Simulation summary

[HSE06] amorphous HfSiO (atomic ratio Hf:Si:O = 16.7:16.7:66.7), lead replacing hafnium, mean over sites (remark: this method failed its lab check; a learned potential made the glass; the carrier often lies away from the defect): (1+/0) thermodynamic transition level above the valence band edge = 0.73 eV, (1+/0) thermodynamic transition level below the conduction band edge = 5.21 eV
[HSE06] amorphous TiO (atomic ratio Ti:O = 33.3:66.7), silver interstitial, mean over sites (remark: this method failed its lab check; a learned potential made the glass; the carrier often lies away from the defect): (1+/0) thermodynamic transition level above the valence band edge = 3.61 eV, (1+/0) thermodynamic transition level below the conduction band edge = 0.63 eV, (0/1-) thermodynamic transition level above the valence band edge = 3.58 eV, (0/1-) thermodynamic transition level below the conduction band edge = 0.66 eV, (1+/1-) thermodynamic transition level above the valence band edge = 3.60 eV, (1+/1-) thermodynamic transition level below the conduction band edge = 0.64 eV
[HSE06] amorphous ZrAlO (atomic ratio Zr:Al:O = 18.2:18.2:63.6), indium replacing aluminum, mean over sites (remark: this method failed its lab check; a learned potential made the glass; the carrier often lies away from the defect): (1+/0) thermodynamic transition level above the valence band edge = 0.81 eV, (1+/0) thermodynamic transition level below the conduction band edge = 4.46 eV
[HSE06] amorphous Al2O3, Co on Al's site, mean over sites (remark: this method failed its lab check; a learned potential made the glass): (1+/0) thermodynamic transition level above the valence band edge = 0.52 eV, (1+/0) thermodynamic transition level below the conduction band edge = 4.95 eV, (0/1-) thermodynamic transition level above the valence band edge = 2.09 eV, (0/1-) thermodynamic transition level below the conduction band edge = 3.37 eV
[HSE06] amorphous ZrO2, Re on Zr's site, mean over sites (remark: this method failed its lab check; a learned potential made the glass): (3+/2+) thermodynamic transition level above the valence band edge = 1.73 eV, (3+/2+) thermodynamic transition level below the conduction band edge = 3.48 eV, (2+/1+) thermodynamic transition level above the valence band edge = 2.61 eV, (2+/1+) thermodynamic transition level below the conduction band edge = 2.60 eV, (1+/0) thermodynamic transition level above the valence band edge = 3.07 eV, (1+/0) thermodynamic transition level below the conduction band edge = 2.14 eV
[HSE06] amorphous Sc2O3, interstitial N, mean over sites (remark: this method failed its lab check; a learned potential made the glass): (1+/0) thermodynamic transition level above the valence band edge = 2.52 eV, (1+/0) thermodynamic transition level below the conduction band edge = 2.95 eV, (0/1-) thermodynamic transition level above the valence band edge = 2.65 eV, (0/1-) thermodynamic transition level below the conduction band edge = 2.81 eV, (1-/2-) thermodynamic transition level above the valence band edge = 3.34 eV, (1-/2-) thermodynamic transition level below the conduction band edge = 2.13 eV
[r2SCAN] amorphous TaO (atomic ratio Ta:O = 28.6:71.4), copper replacing tantalum, mean over sites (remark: the same calculation in HSE06 failed its lab check; a learned potential made the glass): (0/3-) thermodynamic transition level above the valence band edge = 1.14 eV
[r2SCAN] amorphous AlHfO (atomic ratio Al:Hf:O = 25:12.5:62.5), boron interstitial, mean over sites (remark: the same calculation in HSE06 failed its lab check; a learned potential made the glass): (3+/2+) thermodynamic transition level above the valence band edge = 3.46 eV, (2+/1+) thermodynamic transition level above the valence band edge = 2.58 eV, (3+/1+) thermodynamic transition level above the valence band edge = 3.02 eV
[r2SCAN] amorphous LaAlO (atomic ratio La:Al:O = 20:20:60), sodium interstitial, mean over sites (remark: the same calculation in HSE06 failed its lab check; a learned potential made the glass): (1+/0) thermodynamic transition level above the valence band edge = 3.90 eV
[HSE06] amorphous SiO (atomic ratio Si:O = 33.3:66.7), arsenic replacing oxygen, mean over sites (remark: this method failed its lab check; a learned potential made the glass; HSE06 spreads holes too much in silica): (1+/0) thermodynamic transition level above the valence band edge = 2.72 eV, (1+/0) thermodynamic transition level below the conduction band edge = 4.78 eV, (0/1-) thermodynamic transition level above the valence band edge = 5.08 eV, (0/1-) thermodynamic transition level below the conduction band edge = 2.42 eV
[HSE06] amorphous SiNO (atomic ratio Si:N:O = 40:40:20), gold interstitial, mean over sites (remark: this method failed its lab check in oxides; a learned potential made the glass; often metastable; the carrier often lies away from the defect): (2+/1+) thermodynamic transition level above the valence band edge = -0.15 eV, (2+/1+) thermodynamic transition level below the conduction band edge = 4.84 eV
[r2SCAN] amorphous HfSiNO (atomic ratio Hf:Si:N:O = 18.2:18.2:18.2:45.5), chlorine interstitial, mean over sites (remark: the same calculation in HSE06 failed its lab check in oxides; a learned potential made the glass): (1+/0) thermodynamic transition level above the valence band edge = 0.62 eV, (0/1-) thermodynamic transition level above the valence band edge = 0.62 eV, (1+/1-) thermodynamic transition level above the valence band edge = 0.62 eV